{"formula": "Ag2SnSTe2", "sg": "Cmc21, No. 36", "xc": "MS-B86bl", "formation energy [eV per atom]": -0.11}
{"formula": "La2Pd5Pt3Al6", "sg": "Pm, No. 6", "xc": "SevenNet-0 (machine-learned potential)", "formation energy [eV per atom]": -0.95}
{"formula": "ScHfTi2Sb2", "sg": "I4mm, No. 107", "xc": "DFT-PBEsol", "formation energy [eV per atom]": -0.66}
{"formula": "RhPdAs", "sg": "P-62m, No. 189", "xc": "MACE-MPA-0 (machine-learned potential)", "formation energy [eV per atom]": -0.42}